Simulation summary

CsO2Y in P6_3/mmc was studied in LAK (remark: doubtful: it includes the strain energy of another functional's geometry), where its enthalpy of formation equals -2.95 eV per atom. Within SevenNet-l3i5 (machine-learned potential), In2GaAl3P6 in P31m is found to have an enthalpy of formation of -0.46 eV per atom. Within r2SCAN, Nb6RuIr in Pm-3 is found to have an enthalpy of formation of -0.38 eV per atom. VSn in P6/mmm was studied in LDA, where its enthalpy of formation equals -0.09 eV per atom.